Calculated properties

crystal	case	theory	remark	Bader partial charge on the reacting N atom in the transition-state structure [e]	Bader partial charge on the reacting Mo atom in the transition-state structure [e]	Bader partial charge on the reacting C atom in the transition-state structure [e]
non-crystalline Si3N4 with 4.3 surface NH2 and 4.3 surface NH per square nanometer	reaction Mo(MeCp)(CO)2(NO) → Mo(MeCp)(CO)(NO)* + CO (Mo(MeCp)(CO)2(NO) = dicarbonyl(methylcyclopentadienyl)(nitrosyl)molybdenum) at a full inhibitor layer of acetylacetone (enol) (bound by Hacac + NH2* → C5H7O2* + NH3; 3.4 per nm²), less one molecule per cell,, 1.16 nm² cell	r²SCAN+rVV10	an unconfirmed saddle; one patch of a glass that a learned potential made; the slab has a lower form	-1.52	1.59	1.07